Q: What does PBEsol+D3(BJ) give for ordered In0.5Ga0.25Al0.25As0.25Sb0.75 (Cm, #8) (remark: doubtful: it includes the strain energy of another functional's geometry)?
A: The mixing enthalpy with respect to Cm Ga3AlAsSb3 and Cm In3AlAsSb3 is -5.270 meV/atom.